DFT results

hexagonal GeSb4Te7 [P-3m1] / DFT-PBE / computed minimum direct band gap: 0.151 eV
C2SiTi [P3m1] / GW (G₀W₀@PBEsol) / computed minimum direct band gap: 1.772 eV
SnPtS4 [C2/m], -1.5% biaxial strain in the (001) plane / HSE06@PBE / computed minimum direct band gap: 2.064 eV
S2Sn, nanosheet / DFT (LDA) / computed minimum direct band gap: 1.706 eV
BGaP2 [P3m1] / HSE06@PBE / computed minimum direct band gap: 1.847 eV
Ta3VN4O4 [Cm] / LDA+U / computed minimum direct band gap: 1.626 eV
AgCLiO3 [Pm] / HSE06@PBE / computed minimum direct band gap: 4.077 eV
wurtzite AsGa / DFT-PBEsol / computed minimum direct band gap: 0.436 eV; vs experimental value: AsGa (F-43m): band gap = 1.42 eV (298 K, direct)